Simulation summary

compound, system, theory, remark, number of broken back bonds in the cell
"initially bare Rh(100), after adsorbing 10.5 H per nm²", 1.15 nm² cell, r2SCAN+rVV10, its electronic state is in doubt; r2SCAN+rVV10's magnetism here may be an artefact, 0
"GaN(0001) with 3 F per 4 outermost Ga atoms, after adsorbing 5.7 HF per nm²", 1.05 nm² supercell, r2SCAN+rVV10, "a rebuilt layer, which a real surface needn't reach; the polar slab has an unscreened field", 7
"a rearranged form of bare β-Si3N4(0001), after adsorbing 6.0 HF per nm²", 1.50 nm² cell, r2SCAN+rVV10, "a rebuilt layer, which a real surface needn't reach", 9
"anatase-phase TiO2(001) slab, bare at the start, after O → 2 F replacement at 7.0 O sites per nm²", 1.28 nm² supercell, r2SCAN+rVV10, the starting surface has a lower form, 0
"rearranged form of fluorinated α-Al2O3(1-102), with terminal F and bridging F, after adsorbing 6.6 HF per nm²", 1.22 nm² supercell, r2SCAN+rVV10, "a rebuilt layer, which a real surface needn't reach", 17
"H-terminated Ge(100)-(2×1), one H per dimer atom, after substituting Br for 0.8 H per nm²", 1.28 nm² supercell, r2SCAN+rVV10, -, 0
"initially bare Mo(100), after adsorbing 7.6 H per nm²", 0.79 nm² cell, r2SCAN+rVV10, r2SCAN+rVV10's magnetism here may be an artefact, 0